Computed values

| compound | system | theory | remark | result |
|---|---|---|---|---|
| Cl-terminated Si(111) (one Cl per top Si atom) with 3.5 Cl per nm² additionally adsorbed | 1.15 nm² surface cell | r²SCAN+rVV10 | a rebuilt layer, which a real surface needn't reach | mean Bader charge (added Cl bonded to 1 Si) -0.77 e; mean Cl-Si bond length (added Cl bonded to 1 Si) 2.067 Å |
| H-adsorbed Cu(110) (θ = 8.4 H/nm², initially adsorbate-free surface) | 0.72 nm² surface cell | r²SCAN+rVV10 | - | mean Bader charge (added H bonded to 3 Cu) -0.30 e; mean H-Cu bond length (added H bonded to 3 Cu) 1.728 Å |